Simulation summary

Task: estimate the r²SCAN+rVV10 result for one Kr atom in amorphous La2Si2O7 (at one cell's bottleneck, centred 1.98 Å from the nearest atom of the undisturbed glass, closest contact Kr to O 2.78 Å, at the transition state) (remark: a learned potential made the glass; bonds of the glass change; the gas only turns or shifts at the saddle; a lower path may be missing).
Answer: Kr Bader charge -0.01 e, max. atomic displ. (host atoms) 1.56 Å and ΔE_strain of the amorphous host 2.50 eV

Task: estimate the r²SCAN+rVV10 result for one Kr atom in silicon (amorphous, hydrogenated, 10 at.% H, cell formula H12Si108) (at rest in the lowest-energy site of one cell, centered 2.32 Å from the nearest atom of the pristine glass, shortest contact Kr–H 2.53 Å) (remark: a learned potential made the glass).
Answer: Kr Bader charge -0.02 e, max. atomic displ. (host atoms) 0.23 Å and ΔE_strain of the amorphous host 0.13 eV